WC predicts that the (110) surface of orthorhombic Nb2RhGa [Pmmm] (4.6 Å thick film) (remark: doubtful: it includes the strain energy of another functional's geometry) has a surface energy γ of 1.92 J/m^2.

PBE+D3(BJ) gives monoclinic ordered Al1.5In0.5BPAs2 [C2] (remark: doubtful: it includes the strain energy of another functional's geometry) an E_form of -0.10 eV/atom.

DFT (LDA) predicts that a sheet of orthorhombic ordered W0.5Mo0.5O3 [Pmn2_1] (1 monolayer) (remark: doubtful: it includes the strain energy of another functional's geometry) has an E_form of -2.30 eV/atom.

SevenNet-0 (machine-learned potential) predicts that the (111) surface of fluorite-type CoSi2 [Fm-3m] (15.3 Å film) has a surface energy γ of 0.86 J/m^2.

optB86b-vdW predicts that the (100) surface of orthorhombic NiSi [Pmmn] (17.7 Å thick film) has an electron work function of 4.97 eV. Measurements on NiSi (Pnma) find a work function of 4.7 eV.

DFT-PBE predicts that an Ag-on-Ni substitution (Ag_Ni) in rhombohedral Y2PtNiBi2 [R3m] (site fraction 1/4) has a ΔE_sub of 0.91 eV.

PET-MAD-S 1.6 (machine-learned potential) predicts that the (100) surface of orthorhombic ordered Ga0.8Al0.2P [Imm2] (3.9 Å thick film) has a surface energy γ of 0.73 J/m^2.

DFT-r2SCAN gives the (110) surface of tetragonal ordered Mg0.5Cd0.5Te [I-42d] (11.4 Å thick film) a valence band maximum below the vacuum level of 5.83 eV.

DFT-r2SCAN predicts that As substituting for Se (site 4 of 7) in Ta2Mo2SSe7 [P3m1] (14.3% As) (remark: doubtful) has an electronic density of states near the Fermi level (within about 0.4 eV) of 0.511 states/eV per atom.

rev-vdW-DF2 gives trigonal Zn3SiSe [P3m1] an electronic density of states near the Fermi level (within about 0.2 eV) of 0.220 states/eV per atom.

DFT-PBEsol gives a neutral Ru vacancy (V_Ru) in tetragonal ordered RuGa0.5Al0.5 [P4/mmm] (32 atoms per supercell, pure elements as reference) a formation enthalpy of 1.23 eV.

DFT-PBEsol predicts that tetragonal ordered Al0.5Ga0.5P [P-4m2] has a cell parameter a of 3.860 angstrom and a unit-cell parameter c of 5.448 angstrom.

DFT-PBE predicts that Zn substituting for Al in In2AlP2As [P3m1] (under +1.5% of biaxial strain in the (0001) plane (on the ordered crystal's own axes), 1 in 4) has a ΔE_sub of 1.23 eV.

GLLB-SC predicts that a sheet of hexagonal BN [P-6m2] (2L) has a CBM effective mass of 0.54 m0.

DFT-PBE gives the (100) surface of orthorhombic TiMoCo2Si2 [Pmn2_1] (7.2 Å thick film) an electron work function of 4.53 eV.

rev-vdW-DF2 predicts that monoclinic InGaAl3B3N8 [Pm] (remark: doubtful: the cell and its end members may not have kept one structure) has a Ga2Al3B3N8–In2Al3B3N8 mixing energy (Pm endmembers as reference) of 13.12 meV per atom.